DFT results

DFT-PBE predicts that a (100)-oriented B31 nickel monosilicide surface (5.1 Å film) (remark: doubtful: it includes the strain energy of another functional's geometry) has a specific surface energy of 2.06 J/m2.
PET-MAD-S 1.6 (machine-learned potential) gives a (110)-oriented chalcopyrite copper aluminum disulfide surface (5.7 Å film) a specific surface energy of 0.59 J/m2.
BLYP predicts that a (110)-oriented MoNiSi surface (F-43m, #216) (7.8 Å film) (remark: doubtful: it includes the strain energy of another functional's geometry) has a specific surface energy of 1.21 J/m2.
PET-OMAD-S (machine-learned potential) gives a (010)-oriented ordered In0.25Al0.75N surface (Cm, #8) (8.0 Å film) a specific surface energy of 1.89 J/m2.